DFT results

A Cr atom (in C5CrO5; bonded to 5 C, and to O of the surface) of the adsorbed product of the step Cr(CO)6 → Cr(CO)5* + CO on α-cristobalite SiO2(101) with 4.9 single silanols per nm² (coverage 0.61 per nm²) was studied in r2SCAN ΔSCF on r2SCAN+rVV10 geometries (remark: not checked against measurements; the product may have lower forms; less sure for a transition metal in a compound), where its core-level Cr 2p3/2 binding-energy shift (relative to Cr bonded to 6 C in gaseous Cr(CO)6) equals -1.14 eV, its initial-state part of the Cr 2p3/2 shift (relative to Cr bonded to 6 C in gaseous Cr(CO)6) equals -0.58 eV and its final-state (screening) part of the Cr 2p3/2 shift (relative to Cr bonded to 6 C in gaseous Cr(CO)6) equals -0.56 eV.